Computed values

Fm-3m TiC(100) on Fm-3m PaN(100)
functional: r2SCAN+rVV10
work of separation: 2.34 J/m²
shortest distance across: 2.42 Å
contact potential: 1.95 eV

rhombohedral NaInSe2(10-14) covered by cubic CaS(100)
functional: r2SCAN+rVV10
work of separation: 0.927 J/m²
shortest distance across: 2.77 Å
interface dipole: -0.959 eV

monoclinic La2Si2O7(011) covered by monoclinic LaTaO4(100)
functional: r2SCAN+rVV10
work of separation: 1.71 J/m²
shortest distance across: 2.31 Å
interface dipole: 1.78 eV

tetragonal SnO(001) covered by trigonal MgBr2(0001)
functional: r2SCAN+rVV10
work of separation: 0.170 J/m²
shortest distance across: 3.95 Å
interface dipole: -0.121 eV

cubic CdTe(110) covered by B1 NaH(100)
functional: r2SCAN+rVV10
work of separation: 0.333 J/m²
shortest distance across: 1.88 Å
interface dipole: -1.79 eV

tetragonal SrMoO4(001) covered by face-centered cubic Pt(110), fit 2
functional: r2SCAN+rVV10
remark: this method failed a lab check: work of separation
work of separation: 0.993 J/m²

orthorhombic Ag5SbS4(010) covered by orthorhombic SnS(100)
functional: r2SCAN+rVV10
work of separation: 0.297 J/m²
shortest distance across: 3.14 Å
interface dipole: -0.435 eV

P-3m1 SiTe2(01-11) on Fm-3m Li2Se(111), fit 2
functional: r2SCAN+rVV10
remark: this method failed a lab check: work of separation
work of separation: 0.201 J/m²